{"formula": "CsPbInBrCl5", "sg": "P1", "xc": "SevenNet-l3i5 (machine-learned potential)", "shear modulus (VRH average) [GPa]": 3.78, "aggregate Young's modulus Y (VRH) [GPa]": 9.83, "maximum phonon frequency at Γ (simulation cell) [1/cm]": 229.2, "CsPbInCl₆–CsPbInBr₆ mixing energy (P312 endmembers as reference) [meV per atom]": -0.744, "Voigt-Reuss-Hill Poisson ratio ν_VRH": 0.300, "longitudinal sound speed in the polycrystalline material [km/s]": 1.997}
{"formula": "Ta₈Rh", "sg": "I4/mmm", "xc": "PET-OMat-S (machine-learned potential)", "shear modulus (VRH average) [GPa]": 54.36, "aggregate Young's modulus Y (VRH) [GPa]": 149.5, "c11 [GPa]": 272.2, "c12 [GPa]": 155.0, "c13 [GPa]": 168.3, "c33 [GPa]": 263.3}